compound	space group	system	method	remark	result
clean Ru(0001)	-	band of the C-H stretch of CH3 bonded to N (the higher in wavenumber of 2 such; 2 modes per cell) at the reacting site before the step SiMe3* → SiMe2* + Me* (earlier: SiMe3(NMe2) dissociates at its bond to NMe2), simulation cell of 1.0 nm²	r2SCAN+rVV10	not checked against measurements	out-of-plane IR intensity per cell 42 km/mol
low-density non-crystalline InGaZnO4 (mass density 5.24 g/cm³)	-	O atom (neighbours Zn at 1.91 Å (which has 3 O), In at 2.06 Å (4 O), In at 2.29 Å (6 O); 1.98 Å from the defect) with the most spin in its sphere at an O vacancy with one H 3.8 Å away (charge 0; as H on metal; the missing O was bonded to 1 In and 2 Zn; the metals nearest to the vacant site are Zn at 1.8 Å, In at 1.9 Å, Zn at 2.1 Å, Zn at 2.5 Å and Zn at 3.2 Å)	r²SCAN	a learned potential made the glass; this form is never the stable one in HSE06	spin-up minus spin-down s-electron count in the atomic PAW sphere 0.008 electrons; p spin population ρp inside the atom's PAW sphere 0.125 electrons
Al(CH3)2 adsorbed on Al/Ni-terminated NiAl(110) precovered with 2.4 acac per nm²	-	1.64 nm² cell, acac: acetylacetonate	optB88-vdW//rev-vdW-DF2	the same calculation in rev-vdW-DF2 missed its lab check on clean surfaces	E_form (ref. Al(s), CH4(g), H2(g)) -0.21 eV
S on As's site with added H near the interface of Al2O3 on As-terminated In0.5Ga0.5As(001)	-	4.0 Å into the In0.5Ga0.5As from interface 1, the upper As-terminated (001) face of In0.5Ga0.5As against Al2O3	TASK	one site in one model; one charge is only metastable; the same calculation in HSE06 missed its lab check	Et − Ev (+1/0), In0.5Ga0.5As -0.71 eV
CuAu-I ordered InGaAs2	P-4m2	Si on In's site next to a vacancy of In, In and Ga in alternate (001) planes (the real alloy is mostly random), charge -1, Cs symmetry, local vibrational mode: the highest of 3	PBEsol at r2SCAN's lattice	-	vibrational wavenumber in the harmonic approximation using a cell with 64 sites and a single k point 343 cm⁻¹
fully NH-covered TiN(111), with NH on the N sites that continue the bulk lattice	-	surface N atom (bonded to 2 H and 3 Ti; donating an H bond to Cl, donating an H bond to N; 0.2 Å above the adsorbate-free surface's top heavy atom) beside intact adsorbed AlCl3, θ = 1.08 nm⁻²	r2SCAN ΔSCF on r2SCAN+rVV10 geometries	its lab check passed, but had no case like this; an idealized termination; a bond of the surface opens	N 1s binding energy (referenced to the Fermi level, calibrated to one measured line) 398.02 eV; N 1s BE shift from the substrate signal 0.80 eV; N 1s BE shift from the substrate line (initial-state part only) -0.36 eV; N 1s XPS shift due to final-state effects, measured from the substrate's own peak 1.16 eV
Sb interstitial in a-Ta50N32O18	-	largest interstitial voids as initial sites, relaxed, arithmetic mean over sites	r²SCAN	a learned potential made the glass	net Bader charge on Sb at the saddle point of the lowest-barrier jump -0.35 e; V_Bader(Sb) at the lowest-barrier saddle point 27.4 Å3; atomic magnetic moment of Sb at the saddle of the minimum-barrier hop 0 μ_B; nearest-neighbor distance of Sb at the saddle point of the lowest-barrier hop 2.51 Å
H-Si(100) surface (2×1, 1 H on each dimer atom)	-	etch step (*Si)2(*SiH)SiI + I2(g) → (*Si)(*SiH)SiI2 + *SiI (I2 breaking the Si-Si back bond), in-plane cell area of 1.18 nm²	rev-vdW-DF2//r2SCAN+rVV10	not checked against measurements	adsorption energy E_ads before reaction (negative = exothermic) -0.46 eV; energy of reaction (infinitely separated reactants to product) 0.36 eV
rhombohedral BaTiO3	No. 160	silver-for-barium substitution (AgBa), under the most favourable growth conditions for the dopant, Δμ_Ag = 0 eV and Δμ_Ba = -5.79 eV relative to the elemental phases	r2SCAN with HSE06 band edges + a polaron self-interaction correction	not checked against measurements	formation energy at the VBM for charge state 0 2.17 eV
α-quartz SiO2	No. 154	aluminum-for-silicon substitution next to a sulfur-for-oxygen substitution (AlSi–SO), charge +2, spin 1/2, about C1 symmetry, nucleus: O with 2 Si at 1.59 to 1.64 Å, 3.05 Å from the atom with the most spin	HSE06	-	principal component of A(¹⁷O) with the smallest absolute value -5.50 MHz; principal component of A(¹⁷O) with the second-largest magnitude -5.60 MHz; principal component of A(¹⁷O) with the largest absolute value -11.5 MHz; core-polarization contribution to the ¹⁷O isotropic hyperfine coupling constant 1.25 MHz
HfZrO4	No. 7	magnesium-for-hafnium substitution next to an yttrium-for-hafnium substitution (MgHf–YHf), polar orthorhombic phase, Hf and Zr in alternate (001) planes, charge 0, spin 1/2, about C1 symmetry, nucleus: O with 2 Hf at 2.09 to 2.13 Å, 1 O at 2.17 Å and 1 Zr at 2.21 Å, 2.17 Å from the atom with the most spin	r2SCAN on HSE06 geometries	a lower, rearranged state exists; in a test radical the isotropic part was over 25% off the all-electron value	¹⁷O A_iso -75.0 MHz; ¹⁷O anisotropic HFCC A_aniso (A∥ = A_iso + 2A_aniso) -59.2 MHz
wet cleavage of the Si-O bond of Si(CH2OH)(OH)2-OSiH3 by water, no added acid or base (cluster model of a low-k film or silane monolayer)	-	microsolvated by 3 additional waters, in pure water, associative channel	B3LYP-D4/C-PCM	this method missed its lab check	Gibbs free energy at 25 °C of the upper point relative to the lower point (points taken from the ωB97M-V barrier) 85.2 kJ/mol
c-In2O3	-	titanium-for-indium substitution next to an indium vacancy (TiIn–VIn), 6-fold O-coordinated In site (mean distance 2.18 Å) and 6-fold O-coordinated In site (mean distance 2.19 Å), total magnetic moment 1 μB for q = +1 and 0 μB for q = 0	DD-r2SCAN	one charge is never the lowest (negative U); the host also self-traps holes; such values missed their lab check	emission linewidth at 0 K for hole capture by the 0 charge state 0.52 eV
ZrN	No. 225	stretched along [111], otherwise unconstrained	r²SCAN	past the first instability in r2SCAN	E_strain at tensile strain ε = 35% 1254.1 meV per atom; E_strain at tensile strain ε = 37.5% 1411.0 meV per atom; E_strain at tensile strain ε = 40% 1571.4 meV per atom; E_strain at tensile strain ε = 42.5% 1733.5 meV per atom; E_strain at tensile strain ε = 45% 1895.7 meV per atom; E_strain at tensile strain ε = 47.5% 2055.7 meV per atom
Au at the Σ19 (116)[1-10] STGB in bcc Mo	-	solute swapped for a Mo atom 1.6 Å from the plane of the boundary, one per 0.61 nm² of boundary area	r²SCAN	this method missed its lab check	solute binding energy relative to a substitutional site in bulk Mo, negative if bound -1.36 eV
Br_Ni in FM Ni(100) (site depth 5.2 Å)	-	-	BEEF-vdW on rescaled rev-vdW-DF2 geometries	the same calculation in rev-vdW-DF2 missed its lab check on pure metals	ΔE_sub for μ(Br) = E(HBr gas) − ½ E(H2 gas) and μ(Ni) = E(FM solid Ni) 2.81 eV
GaN	-	iridium at an interstitial site (Ir_i), charge 0, spin 1/2, about Cs symmetry, nucleus: Ga with 4 N at 1.88 to 1.96 Å, 3.63 Å from the atom with the most spin, mean of 2 alike	r2SCAN on HSE06 geometries	-	e²qQ/h for ⁶⁹Ga -9.91 MHz; Voronoi atomic spin population ρ 0.007 electrons
SiI3CH3(ads) → SiI2CH3(ads) + I(ads) on Ti5Si3(0001) with mixed Si/Ti termination	-	-	RPBE//rev-vdW-DF2	not checked against measurements; the program warned about an electronic state	ΔEr (each adsorbed species calculated separately) -2.98 eV
a free-standing (211) film of 5 cation layers cut from antipolar orthorhombic (Pbca) HfO2	-	indexed on a 10.0 × 5.2 × 5.0 Å cell, with 4 × (O replaced by 2 F) on each face per 89 Å² cell	r2SCAN+rVV10	not checked against measurements	surface stress fxx (x along the 7.25 Å cell edge, tensile > 0) 3.02 N/m; surface stress in the in-plane direction orthogonal to the 7.25 Å edge of the surface cell (positive values tensile) 1.56 N/m; shear surface stress along the 7.25 Å cell edge (absolute value) 1.06 N/m
Ti3SiC2	No. 194	vacancy-mediated chromium diffusion, substitutional on the Si site, paired with V_Si	optB86b-vdW on r2SCAN geometries	-	μ(Cr) in the lowest-energy state 1.89 μ_B
Ga2O3 in the amorphous state	-	O atom (bonded to 3 Ga; 2.66 Å from the defect) at an O vacancy holding one H (charge -1; as H on metal; the missing O was bonded to 3 Ga; nearest metals Ga at 1.9 Å, Ga at 2.0 Å, Ga at 2.2 Å, Ga at 3.0 Å and Ga at 3.2 Å)	LAK on r2SCAN geometries	such values missed their lab check; a learned potential made the glass; metals trap two of the electrons	C_Q(¹⁷O) 5.94 MHz
hafnon (HfSiO4)	-	phosphorus-for-silicon substitution next to hydrogen at an interstitial site (P_Si–H_i), charge state 0	r²SCAN	such values missed their lab check	initial-state O 1s ΔBE referenced to the defect-free host (1 atom, distance to defect center 3.7 Å, algebraic minimum over 2 nonequivalent sites at that distance) -0.06 eV; initial-state O 1s core-level binding energy shift relative to the pristine crystal for an atom 3.7 Å from the defect center (higher value of 2 inequivalent site types at that distance) 0.01 eV; initial-state O 1s BE shift vs. pristine bulk (one atom, 3.8 Å from defect center) -0.06 eV; initial-state O 1s BE shift vs. pristine bulk (one atom, 4.0 Å from defect center) -0.12 eV
intermediate state in Si-O bond cleavage by H2PO4⁻(aq) in SiO2 represented by the cluster Si(OSiH3)3-OSiH3	-	3 further explicit waters, etchant at 1 mol/L, associative path; at this point: adduct	ωB97M-V/SMD//B3LYP-D4	-	WBI(Si–O_leaving) 0.65; IAO charge on the central Si atom 1.85 e; IAO atomic charge on the departing O atom -1.00 e
amorphous mixed oxide of indium, gallium and zinc in the atomic proportions 2:3:1	-	Zn atom (bonded to 4 O at 1.87 to 2.11 Å), quenched sample no. 4, free of defects	r²SCAN	such values missed their lab check; a learned potential made the glass	⁶⁷Zn NMR quadrupolar coupling parameter C_Q 28.7 MHz; EFG asymmetry parameter η 0.75